DFT results

Crystal  Space group  System  Functional  Remark  Result  lab value
tetragonal HgZnTe<sub>2</sub>  I-42d  at 4.5 GPa  N12  -  V/N 28.9 Å³/atom  -
tetragonal Pt<sub>5</sub>SnP  P4/mmm  -  HSEsol  -  lowest zone-center optical phonon frequency (negative if imaginary) 53.97 1/cm  -
tetragonal Cu<sub>4</sub>Si  I4/m  -  HISS  -  theoretical bandgap 0.00 eV  -
orthorhombic YSbO<sub>4</sub>  Cmmm  -  GGA-PBEsol  -  bulk modulus B<sub>0</sub> 169 GPa  -
orthorhombic BaScAgS<sub>2</sub>Se  Cmcm  at 1 GPa  DD-PBE0  -  theoretical minimum vertical band gap 2.110 eV  -
orthorhombic Sr<sub>3</sub>In<sub>4</sub>  Immm  -  HSE06 hybrid DFT  without LO-TO splitting  highest Γ-point phonon frequency 165 1/cm  -
HfSe2Br2  C2/m  -  DFT-LDA  doubtful: it includes the strain energy of another functional's geometry  heat of formation -1.28 eV per atom  -
rhombohedral YPdSi<sub>2</sub>  R-3m  -  r2SCAN meta-GGA  -  V/N 18.1 Å³/atom  -
rhombohedral Ga<sub>5</sub>P<sub>4</sub>Sb  R3m  -  r2SCAN meta-GGA  -  heat of formation -0.41 eV per atom  -
hexagonal NaAlSbH  P6<sub>3</sub>mc  -  PET-OMat-S (machine-learned potential)  without LO-TO splitting  highest Γ-point phonon frequency 1610 1/cm  -
tetragonal V<sub>2</sub>Sn  I4/mmm  -  DFT-LDA  -  V/N 15.1 Å³/atom  -
cubic Cs<sub>2</sub>SrCaCl<sub>6</sub>  Fm-3m  -  r2SCAN+D3(BJ)  doubtful: it includes the strain energy of another functional's geometry  heat of formation -2.68 eV per atom  -
CaCu2Sn  P4/mmm  -  HSE06 hybrid DFT  -  theoretical bandgap 0.00 eV  -
tetragonal RbHS  I4mm  -  r2SCAN meta-GGA  -  theoretical density 2.270 g cm⁻³; avg. NN distance r<sub>NN</sub> 1.907 Å; length of lattice vector a 4.762 Å; length of lattice vector c 7.647 Å; ⟨d<sub>NN</sub>⟩ (Rb site, 10-fold coordination) 3.379 Å  -
SrYAu2Zn2  C2/m  -  HSEsol  -  V/N 22.6 Å³/atom  -
monoclinic Ta<sub>2</sub>NbC<sub>2</sub>  C2/c  -  TM  doubtful: it includes the strain energy of another functional's geometry  heat of formation -0.67 eV per atom  -
tetragonal ScHfAu<sub>2</sub>  I4/mmm  on the lattice of ScHfIr2  HISS+SOC  -  electronic DOS in a window of about ±0.2 eV centered on the Fermi energy 0.592 states/eV per atom; mean Fermi velocity ⟨v<sub>F</sub>⟩ 5.526 10⁵ m/s  -
trigonal CrTiWN<sub>3</sub>  P3m1  -  GGA-PBEsol  -  C<sub>33</sub> 769.9 GPa; C<sub>44</sub> 185.4 GPa; isotropic Poisson ratio (VRH) 0.236; v<sub>L</sub> (polycrystal) 8.059 km/s; shear sound speed (polycrystalline) 4.739 km/s; elastic-constant Debye temperature T<sub>D</sub> 747.1 K  -
Mg2CdZnTe4  R3m  -  SevenNet-l3i5 (machine-learned potential)  without LO-TO splitting  highest Γ-point phonon frequency 246 1/cm  -
monoclinic K<sub>2</sub>TeSOF<sub>4</sub>  Cm  -  GGA-PBEsol  -  CBM effective mass 1.02 mₑ  -
Ta2Ru2PtCo3  C2/m  -  HISS+SOC  -  electronic DOS in a window of about ±0.2 eV centered on the Fermi energy 0.224 states/eV per atom  -
tetragonal Al<sub>2</sub>CO  P-4m2  -  SCAN+rVV10  -  V/N 11.0 Å³/atom  -
half-Heusler YPdSb  F-43m  -2.4% biaxial strain in the (001) plane  B3LYP  -  theoretical minimum vertical band gap 1.685 eV  -
CaZrO3  R3c  -  SCAN  doubtful: it includes the strain energy of another functional's geometry  heat of formation -3.67 eV per atom  CaZrO3 (Pnma): formation enthalpy -1765.2 kJ/mol (298 K)